r²SCAN+rVV10 with HSE06 band edges run on ordered ZnTe0.25Se0.75 [P-43m, cubic], nitrogen at the selenium position, in the growth that favours it most finished: formation energy at the VBM for charge state +1 = 3.31 eV, formation energy at the VBM for charge state 0 = 2.53 eV, formation energy at the VBM for charge state -1 = 2.63 eV
HSE06 run on CaGa2O4 [Pna21], interstitial Ca (remark: further charges may be stable) finished: (2+/+) defect level above the top of the valence band = 4.72 eV, (2+/+) defect level below the bottom of the conduction band = 0.15 eV, (+/0) defect level above the top of the valence band = 4.83 eV, donor ionization energy (+/0) = 0.04 eV
DD-RSH-CAM run on Hg2ZnTe3 [Cc, monoclinic], antisite tellurium on the zinc sublattice finished: (2+/+) defect level above the top of the valence band = 0.16 eV, (2+/+) defect level below the bottom of the conduction band = 0.72 eV, (+/0) defect level above the top of the valence band = 0.43 eV, donor ionization energy (+/0) = 0.46 eV
r²SCAN run on Zr2NbZn [P4/mmm, tetragonal], (101)-oriented surface, a half layer of Nb termination above Zr finished: mean in-plane tensile surface stress = 1.0 N/m
r²SCAN+rVV10 run on InP1−xAsx (x = 0.756) [F-43m, cubic], random-alloy phase finished: average indium–phosphorus nearest-neighbour (NN) separation = 2.56 Å, average indium–arsenic nearest-neighbour (NN) separation = 2.63 Å
HSE06 run on Ca3BN3 [P4/mmm, tetragonal], native nitrogen interstitial finished: (+/0) defect level above the top of the valence band = 0.61 eV, donor ionization energy (+/0) = 0.72 eV, acceptor ionization energy (0/−) = 0.82 eV, (0/−) defect level below the bottom of the conduction band = 0.51 eV, (−/3−) defect level above the top of the valence band = 0.93 eV, (−/3−) defect level below the bottom of the conduction band = 0.40 eV
HSE06 run on AgSbF6 [Ia-3], interstitial H finished: (+/−) defect level above the top of the valence band = 2.69 eV, (+/−) defect level below the bottom of the conduction band = 1.04 eV
r²SCAN with HSE06 band edges run on PrHo3S6 [P21/m, monoclinic], antisite holmium on the praseodymium sublattice, in the growth that favours it most finished: formation energy at the VBM for charge state +2 = 0.15 eV, formation energy at the VBM for charge state +1 = 0.58 eV, formation energy at the VBM for charge state 0 = 0.27 eV
DD-RSH-CAM run on cuspidine (Ca4Si2O7F2), calcium vacancy defect, site 4e at 0.33 0.14 0.92 finished: acceptor ionization energy (0/−) = 2.27 eV, (0/−) defect level below the bottom of the conduction band = 6.65 eV, (−/2−) defect level above the top of the valence band = 3.38 eV, (−/2−) defect level below the bottom of the conduction band = 5.54 eV
r²SCAN with HSE06 band edges run on beryllium diphosphide [C2/c, monoclinic], silicon at the phosphorus position, site 4e at 0 0.56 0.25 finished: number of unpaired electrons per defect of charge 0 = 1, number of unpaired electrons per defect of charge -1 = 0.00
r²SCAN run on Sr2InNbO6 [P21/c], (010) surface, ending in O over O and Sr finished: surface relaxation Δz of the outer O atoms (relative to the slab center, outward positive) = -0.28 Å
r²SCAN run on Zr2Cu [I4/mmm, tetragonal], (110)-oriented surface, Zr2Cu termination above Zr2Cu finished: electron work function = 3.8 eV
r²SCAN run on Zn4BeS5 [I-4m2, tetragonal], neutral zinc vacancy defect, site 4e at 0 0 0.2, Zn-rich finished: formation energy without structural relaxation = 4.69 eV, change in total magnetic moment = 0.0 Bohr magnetons
r²SCAN run on MnCo2Al3 [P4/mmm, tetragonal], (100)-oriented surface, a half layer of Al termination above MnCo2 finished: mean in-plane tensile surface stress = 2.0 N/m
r²SCAN run on low quartz (silicon(IV) oxide), complex formed by carbon at the silicon position and a lithium interstitial defect (remark: C_Si–Li_i can rearrange into a lower defect) finished: association energy for C_Si^× + Li_i^• -> (C_Si–Li_i)^• (positive if bound) = 0.17 eV, association energy for C_Si^× + Li_i^× -> (C_Si–Li_i)^× (positive if bound) = 2.00 eV
HSE06 run on bixbyite diindium trioxide [Ia-3, cubic], complex formed by carbon at the oxygen position and tungsten at the indium position (remark: C_O–W_In(+6) has rearranged away from the named sites; the host may rearrange around C_O–W_In(+6); C_O–W_In(+6) may not be converged; C_O–W_In(+5) has rearranged away from the named sites; the host may rearrange around C_O–W_In(+5); C_O–W_In(+5) may not be converged; a level of C_O–W_In may be missing) finished: (6+/5+) defect level above the top of the valence band = 1.11 eV, (6+/5+) defect level below the bottom of the conduction band = 1.49 eV
r²SCAN with HSE06 band edges run on HfV2O7 [Pa-3], O vacancy, site 24d at 0.06 0.7 0.41 (remark: further charges may be stable) finished: luminescence band width at room temperature for capture of a hole by the defect with charge +1 = 0.61 eV
r²SCAN+rVV10 run on stannite Cu2ZnSiTe4, (101)-oriented surface, a half layer of Zn termination above Te finished: avg. surface energy γs = 0.55 J/m², azimuthally averaged mean surface stress (tensile > 0) = 0.0 N/m
r²SCAN+rVV10 with HSE06 band edges run on chalcopyrite AISe, antisite indium on the silver sublattice, in the growth that favours it most (remark: further charges may be stable) finished: formation energy with the Fermi level at midgap = 0.21 eV
r²SCAN with HSE06 band edges run on barium cadmium tantalate [P-3m1, trigonal], holmium at the cadmium position (remark: further charges may be stable) finished: unpaired electron count excluding 4f shells at charge +1 = 0.00, unpaired electron count excluding 4f shells at charge 0 = 1
r²SCAN run on Ba3SrRu2O9 [C2/c], (010) surface, ending in half a plane of Ba2Sr2 over O finished: height of occupied surface states above the valence-band maximum (VBM) = 0.16 eV, mean in-plane tensile surface stress = 1.6 N/m
HSE06 run on iron(III) oxyhydroxide [Cmc21, orthorhombic] finished: calculated electronic band gap of a single layer = 3.34 eV
r²SCAN with HSE06 band edges run on ε-silver vanadium oxide, titanium at the vanadium position, site 4i at 0.15 0 0.15, in equilibrium with the phases into which the crystal would decompose finished: formation energy with the Fermi level at midgap = 1.23 eV
r²SCAN run on CaNiZnSi2 [I-4m2, tetragonal], (001)-oriented surface, Ca termination above Si and, on the other side, Si termination above NiZn finished: avg. surface energy γs = 1.54 J/m², azimuthally averaged mean surface stress (tensile > 0) = 0.2 N/m
r²SCAN run on caesium diuranate [C2/m, monoclinic], (20-1)-oriented surface, O termination above O and U finished: surface energy γ = 0.5 J/m²
HSE06 run on ZnPdF5 [C2/c, monoclinic], (11-1)-oriented surface, Zn termination above 2 F, from the bulk band edges finished: VBM depth below vacuum = 9.4 eV
r²SCAN+rVV10 run on Ag2Bi2Al2S3Cl8 [P-62c, hexagonal], (0001)-oriented surface, Cl termination above Al, from the bulk band edges finished: VBM depth below vacuum = 6.9 eV
r²SCAN run on dibarium trisilicate [P21, monoclinic], (001)-oriented surface, O termination above Ba, from the bulk band edges finished: electron affinity = 0.4 eV
HSE06 run on SrSnBr4 [C2/m, monoclinic] finished: calculated electronic band gap of a single layer = 3.45 eV
r²SCAN with HSE06 band edges run on IGZO [R3m, rhombohedral], sulfur at the oxygen position, site 3a at 0 0 0.36 (remark: further charges may be stable) finished: number of unpaired electrons per defect of charge +4 = 0.00, number of unpaired electrons per defect of charge +1 = 1, number of unpaired electrons per defect of charge 0 = 0.00
r²SCAN run on Ca6Ir2Ag [Immm, orthorhombic], neutral iridium vacancy defect, site 4i at 0 0 0.38, Ir-rich finished: formation energy without structural relaxation = 1.42 eV, change in total magnetic moment = 0.0 Bohr magnetons
DD-RSH-CAM run on CuZn3InS5 [P1], S vacancy, site 1a at 0.37 0.2 0.4 (remark: further charges may be stable) finished: (2+/0) defect level above the top of the valence band = 1.45 eV, (2+/0) defect level below the bottom of the conduction band = 1.44 eV